Calculated properties

[DD-PBE0 on HSE06 geometries] elemental silicon-I, selenium at a substitutional site adjacent to a monovacancy, charge +1, spin 1/2, about Cs symmetry: total spin population on the Se atoms = 0.01 electrons, total spin population on the Si atoms = 0.99 electrons